Calculated properties

Task: estimate the HSE06 result for Cs2PbSn2Te4 (space group C2/m).
Answer: a-axis length 19.00 Å, b lattice parameter 4.491 Å and cell length c 9.694 Å

Task: estimate the HSE06 result for the (100) surface of IrSbS (space group Pca21) (12.1 Å film).
Answer: mean nearest-neighbor separation 2.406 Å, z_max − z_min of the slab's atomic positions 10.62 Å and min. internuclear distance 2.259 Å

Task: estimate the r²SCAN result for a neutral missing Zn atom (site 4 of 5) in ordered Cd0.25Hg0.125Zn0.625S (space group P1) (32-atom cell).
Answer: calculated largest E_g near the Fermi energy 1.911 eV and calculated highest occupied to lowest unoccupied eigenvalue gap 0.000 eV

Q: What does r²SCAN give for LaScPd10Ge4 (space group C2/m)?
A: The formation energy per atom is -0.64 eV atom⁻¹.

Task: estimate the r²SCAN result for Ti6PdSb (space group Pm-3).
Answer: formation energy per atom -0.40 eV atom⁻¹

Q: What does r²SCAN give for O substituting for N (next to 6 Ti) in ScTiSnN (space group P-3m1) (1 in 8)?
A: The ΔE_sub is -1.05 eV.

Q: What does LDA give for SnSe5 (space group C2/m) (remark: doubtful: the gap is so narrow that the bands may be inverted)?
A: The m_e* is 0.29 mₑ.

Task: estimate the LDA result for a neutral S vacancy (site 6 of 10) in NbW4S10 (space group Cm) (30-atom cell).
Answer: density of electronic states g(E) within roughly 0.4 eV on either side of the Fermi level 0.273 states/eV per atom

Q: What does PBEsol give for Ba on the Cs site in Cs2ZrBr5I (space group I4mm) (1 in 8)?
A: The total spin magnetic moment of the cell is 1 Bohr magnetons and the maximum atom-resolved spin moment is 0.209 Bohr magnetons.

Task: estimate the DD-r2SCANH result for CaSn2O4 (space group Imma).
Answer: calculated largest E_g near the Fermi energy 3.164 eV and calculated highest occupied to lowest unoccupied eigenvalue gap 3.164 eV

Task: estimate the PBEsol result for the (001) surface of Ti2Ge (space group I4/mmm) (7.1 Å film).
Answer: density of electronic states g(E) within roughly 0.2 eV on either side of the Fermi level 1.439 states/eV per atom

Q: What does r²SCAN give for a neutral missing Te atom (site 2 of 3) in Ti5Te8 (space group C2/m) (26-atom cell, Te-rich)?
A: The ΔE_f is 2.72 eV.